Ru2FeSc in Fm-3m by r2SCAN meta-GGA → max. atomic moment 3.33 μ_B, magnetic polarization J 0.00 T, magnitude of the spin polarisation P at the Fermi energy 0.0 %, lowest energy among non-FM spin configurations, referenced to FM -25.9 meV per magnetic atom
Tc2LaKO6 in P4/mmm by r2SCAN meta-GGA → max. atomic moment 1.38 μ_B, magnetic polarization J 0.00 T, lowest energy among non-FM spin configurations, referenced to FM -400 meV per magnetic atom
OsK2Cl4F2 in I4/mmm by r2SCAN+rVV10 → max. atomic moment 0.94 μ_B, magnetic polarization J 0.00 T, lowest energy among non-FM spin configurations, referenced to FM -6 meV per magnetic atom
Bi3Ba2Rb2 in I213 by r2SCAN meta-GGA → max. atomic moment 0.36 μ_B, magnetic polarization J 0.00 T, magnitude of the spin polarisation P at the Fermi energy 0.0 %, lowest energy among non-FM spin configurations, referenced to FM -25 meV per magnetic atom
Gd4KN4F in I4/m by r2SCAN meta-GGA → max. atomic moment 6.88 μ_B, magnetic polarization J 2.02 T, lowest energy among non-FM spin configurations, referenced to FM 2 meV per magnetic atom
O3-CoO2 by r2SCAN+U+rVV10 → max. atomic moment 1.04 μ_B, magnetic polarization J 0.00 T, lowest energy among non-FM spin configurations, referenced to FM -19 meV per magnetic atom
Mn4SbAs in P4mm by r2SCAN meta-GGA → max. atomic moment 4.15 μ_B, magnetic polarization J 0.00 T, magnitude of the spin polarisation P at the Fermi energy 0.0 %, lowest energy among non-FM spin configurations, referenced to FM -96 meV per magnetic atom
MnBe3 in Pm-3m by DFT-LDA → max. atomic moment 0.77 μ_B, magnetic polarization J 0.27 T, magnitude of the spin polarisation P at the Fermi energy 59 %, lowest energy among non-FM spin configurations, referenced to FM 5 meV per magnetic atom